Task: estimate the hybrid DFT (HSE06) result for the hydrogen–hydrogen complex (H_i–H_i) in hexagonal BN (at the measured lattice, charge +1, spin 1/2, about Cs symmetry, nucleus: N with 3 B at 1.44 to 1.46 Å, 2.16 Å from the atom with the most spin, mean of 2 alike) (remark: this charge is never the stable one).
Answer: PAW-sphere p spin population of the atom 0.103 electrons